compound; symmetry; theory; result
Eu2GeI6; P-31m; r2SCAN+rVV10 shifted to the HSE06 gap; "long-wavelength limit of the optical refractive index n∞ 2.07; high-frequency dielectric constant 4.28; index of refraction at 589 nm 2.15; long-wavelength birefringence 0.064; birefringence at 589 nm 0.088; V-number 16"
NdSm3Cu2O8; P4mm; r2SCAN shifted to the HSE06 gap; "long-wavelength limit of the optical refractive index n∞ 2.24; high-frequency dielectric constant 5.02; index of refraction at 589 nm 2.40; long-wavelength birefringence 0.433; birefringence at 589 nm 0.623; direct optical absorption onset E_onset at 1 μm⁻¹ 3.22 eV"